thermal ALD of Ru on Ru(0001) from Ru(CO)5, then CH3OH, doses: 10 Pa for 2 s then 100 Pa for 10 s, with 5 s purges | a mean-field microkinetic model on r2SCAN+rVV10//rev-vdW-DF2 (worse than guessing on published processes) (remark: this model missed its lab check; the model has no sink for the precursor's carbon, so any that stays limits growth; unlimited, CVD-like growth from an endless supply of gas, with solid C favoured) | net Ru growth per cycle (100 °C) 0.16 atoms/nm² | net Ru growth per cycle (200 °C) 100 atoms/nm² | net Ru growth per cycle (300 °C) 17000 atoms/nm²